First-principles data

At the HSE level, CaRu2GeAs (I4mm) shows a density of states within about 0.4 eV of the Fermi level of 0.340 states/eV per atom. According to r2SCAN+SOC, SrGa2Te4 (Cccm) has a formation energy of -0.89 eV/atom. According to PET-MAD-S 1.6 (machine-learned potential), Mo<sub>5</sub>Pt<sub>3</sub> (Cmmm) has a formation energy of -0.19 eV/atom. According to HSE, Nb2VAu (Ama2) (remark: doubtful: it includes the strain energy of another functional's geometry) has a formation energy of -0.16 eV/atom. At the rev-vdW-DF2 level, V<sub>3</sub>Ag<sub>2</sub> (I4/mmm) shows a density of states within about 0.2 eV of the Fermi level of 0.780 states/eV per atom. According to r²SCAN, Rb2CdF2I2 (I4/mmm) (-1.5% biaxial strain in the (001) plane, other dimensions held) has a lowest optical phonon at the zone centre (negative if imaginary) of 41.19 cm⁻¹, a mean electronic relative permittivity of 3.167, a long-wavelength refractive index (mean over directions) of 1.780 and a birefringence (extraordinary less ordinary index) of 0.141. At the SevenNet-0 (machine-learned potential) level, Cd<sub>4</sub>SeTe<sub>3</sub> (P4/mmm) shows a volume of 27.8 Å³/atom. According to r²SCAN, Fe<sub>6</sub>SnGe (P4/mmm) has a net magnetic moment of 1.98 μB/atom. According to r²SCAN, PbHgS<sub>2</sub> (P3m1) has a formation energy of -0.34 eV/atom. At the MS0 level, La<sub>7</sub>In (Fm-3m) (uniaxially strained by +3% along [110]) shows a density of states within about 0.2 eV of the Fermi level of 1.254 states/eV per atom, an energy relative to the unstrained cell of 2.831 meV/atom and a uniaxial stress, positive in tension of 1.020 GPa. At the HSE06+D3(BJ) level, Sn<sub>3</sub>TeSe<sub>8</sub> (R-3m) (+1.5% shear deformation between [11-20] and [0001]) shows an energy relative to the unstrained cell of 0.223 meV/atom and a shear stress of 0.192 GPa. According to HSE, L10 FePt (P4/mmm) (at 3 GPa) has a lowest optical phonon at the zone centre (negative if imaginary) of 168.9 cm⁻¹. According to r2SCAN+D3(BJ), Sr<sub>4</sub>O<sub>2</sub>I<sub>3</sub>Br (Cm) has a mean electron effective mass of 0.54 m_e. According to PET-OMat-S (machine-learned potential), SbAl3P4 (P3m1) has a lowest optical phonon at the zone centre (negative if imaginary) of 26.33 cm⁻¹. According to PET-OMAD-S (machine-learned potential), Na<sub>2</sub>Ga<sub>2</sub>S<sub>3</sub>Se (C2) has a shear modulus (Hill average) of 10.24 GPa, a Young's modulus (Hill average) of 27.76 GPa, a Poisson's ratio (Hill average) of 0.355, a longitudinal speed of sound in a polycrystal of 3.778 km/s, a transverse speed of sound in a polycrystal of 1.789 km/s and an elastic Debye temperature of 209.6 K. At the GGA-PBEsol level, AlB2-type HfB<sub>2</sub> (uniaxially strained by -3% along [11-20]) shows a density of states within about 0.2 eV of the Fermi level of 0.090 states/eV per atom, an energy relative to the unstrained cell of 17.12 meV/atom and a uniaxial stress, positive in tension of -19.14 GPa. According to GGA-PBEsol, Ti<sub>2</sub>TaNbC<sub>4</sub> (P2/m) has a lowest optical phonon at the zone centre (negative if imaginary) of 166.0 cm⁻¹, an electron-phonon coupling constant λ of 0.497 and an electrons' mean free path at 300 K of 6.615 nm. According to HSE, Y<sub>4</sub>CuZn (P4/mmm) has a lowest optical phonon at the zone centre (negative if imaginary) of 55.60 cm⁻¹. At the HSE level, Mo2CuB2 (Immm, no. 71) (remark: doubtful: it includes the strain energy of another functional's geometry) shows a formation energy of -0.26 eV/atom. According to r²SCAN, Ta<sub>4</sub>CP<sub>2</sub>N (P-3m1) has a calculated band gap of 0.00 eV. According to HSE, Mg<sub>3</sub>Ca (Pm-3m) (constrained to the Mg<sub>3</sub>Y lattice) (remark: doubtful) has a mean Fermi velocity of 9.192 10⁵ m/s. According to HSE03, WV (Fd-3m) (remark: doubtful) has a mean Fermi velocity of 5.564 10⁵ m/s. At the GGA-PBEsol level, cubic Laves phase TiCo<sub>2</sub> ((110) in-plane biaxial strain of +3%) shows a lowest optical phonon at the zone centre (negative if imaginary) of -75.11 cm⁻¹. At the r²SCAN level, AgHg2InTe3Se (Cm) shows a volume of 33.2 Å³/atom. At the GGA-PBEsol level, Ba<sub>2</sub>CdSbO<sub>6</sub> (Fm-3m) shows a density of states within about 0.2 eV of the Fermi level of 0.915 states/eV per atom, a shear modulus (Hill average) of 48.88 GPa, a Young's modulus (Hill average) of 125.7 GPa, an elastic constant C11 of 166.2 GPa, an elastic constant C12 of 63.73 GPa and an elastic constant C44 of 47.39 GPa. At the HSE level, BaSrNb<sub>2</sub>O<sub>6</sub> (Fm-3m) (at a pressure of 5 GPa) shows a lowest optical phonon at the zone centre (negative if imaginary) of 99.16 cm⁻¹. According to r²SCAN, Ru<sub>4</sub>NiPdAl<sub>4</sub> (Amm2) (uniaxially strained by -1.5% along [001]) has a volume of 13.2 Å³/atom. According to r²SCAN, Fe2Ni3Ag (P4/mmm) (remark: doubtful: it relaxed to a cell whose proportions differ from the given one's by over 8%) has a formation energy of 0.05 eV/atom. At the MS2 level, rock-salt GaN (Fm-3m) ((111) in-plane biaxial strain of -3%) shows an energy relative to the unstrained cell of 36.21 meV/atom and a mean in-plane stress, positive in tension of -20.94 GPa. According to r²SCAN, K<sub>2</sub>YRuO<sub>6</sub> (Fm-3m) (remark: without LO-TO splitting) has a highest zone-center phonon frequency of 816 cm-1. According to r²SCAN, InAl<sub>2</sub>N<sub>3</sub> (I-4m2) (at a pressure of 20 GPa) has a change in volume of -8.595 %. According to r²SCAN, In2Al2PSb2As (C2) has a calculated band gap of 1.25 eV.